Crystal, Space group, System, Method, Remark, Result
rhombohedral BiIn2FeO6, R3, -, r2SCAN, not the ground state, elastic Debye temperature θD 388.1 K
Be5Fe, F-43m, +3% uniaxial strain along [001], WC, -, total magnetic moment per atom 0.23 Bohr magnetons per atom
tetragonal Nb5MnPt4, P4/mmm, on the lattice of Nb5MnRh4, BEEF-vdW, -, density of states N(E) averaged over approximately EF ± 0.2 eV 0.897 states/eV per atom
yavapaiite-type SrGeP2O8, C2/m, +2.4% biaxial strain in the (001) plane, r2SCAN, -, calculated smallest direct gap 5.021 eV
V3MoC4, P4/mmm, on the lattice of V3CrC4, r2SCAN, -, elastic constant C33 870.8 GPa; elastic constant C44 207.7 GPa; ν_VRH 0.248; vL (polycrystal) 10.39 km s⁻¹; polycrystalline transverse sound velocity 6.011 km s⁻¹; elastic Debye temperature θD 964.0 K
monoclinic neptunium disilicide, C2/c, +3% biaxial strain in the (001) plane, PBEsol, -, first-shell Np bond distance (max.) 3.064 angstrom; lattice strain perpendicular to the (001) planes -2.275 %
CoCu5Ni2, I4/mmm, -, AM05+SOC, -, total magnetic moment per atom 0.19 Bohr magnetons per atom
Hf3ZrO8, Cmmm, -, GW (G0W0 from r2SCAN), -, calculated electronic band gap 5.07 eV
Ga4B3N7, R3m, -, HSE06, -, calculated smallest direct gap 4.068 eV; Voigt–Reuss–Hill shear modulus 109.3 GPa; Young's modulus (Voigt–Reuss–Hill average) 285.6 GPa; elastic constant C11 350.9 GPa; elastic constant C12 216.4 GPa; elastic constant C13 113.2 GPa
tetragonal CoNiP, P4/nmm, -, PBEsol, without LO-TO splitting, highest Γ-point phonon frequency 507 cm⁻¹
Na2FeH4, Fmmm, spins parallel, PBEsol, -, a-axis length 4.818 angstrom; unit-cell parameter b 4.819 angstrom; c 11.23 angstrom; D_calc 2.696 g/cm^3; mean nearest-neighbor separation 1.857 angstrom
hexagonal MgIn2P2, P6_3/mmc, -, PBEsol+D3(BJ), -, density of states N(E) averaged over approximately EF ± 0.2 eV 0.060 states/eV per atom
hexagonal Co2Cu2GaSb, P-6m2, -, r2SCAN, doubtful: it includes the strain energy of another functional's geometry, heat of formation 0.13 eV per atom
hexagonal BaAg2Ga3, P6/mmm, -, TPSS, -, density of states N(E) averaged over approximately EF ± 0.2 eV 0.349 states/eV per atom
CaInSn, P63/mmc, at 1.5 GPa, r2SCAN+SOC, -, density of states N(E) averaged over approximately EF ± 0.2 eV 0.311 states/eV per atom
Co7Ir, I4/mmm, -, PBEsol, -, total magnetic moment per atom 1.62 Bohr magnetons per atom